Computed values

[vdW-DF-C09] cubic MnWVTi in F-43m, no. 216, Li atom occupying a Mn lattice site, 1-in-8 replacement: density of states within about 0.4 eV of the Fermi level = 1.159 states/eV per atom